Computed values

Q: What does HSE06+rVV10 on r2SCAN+rVV10 geometries give for a single Pd atom on unsupported monolayer hexagonal BN with one B vacancy at 2% equibiaxial tensile strain (adatom at its adsorption site, supercell with 71 sheet atoms)?
A: The highest filled level relative to the vacuum (on the atom's side) is -5.44 eV and the lowest empty level relative to the vacuum (on the atom's side) is -3.81 eV.

Q: What does HSE06+rVV10 on r2SCAN+rVV10 geometries give for one Mn atom on free-standing monolayer 1H-WS2 with a vacancy of one W and three of its S neighbours (cut from the upper face) (where it lands from above, in a periodic sheet of 77 atoms)?
A: The highest filled level relative to the vacuum (on the atom's side) is -5.87 eV and the lowest empty level relative to the vacuum (on the atom's side) is -5.37 eV.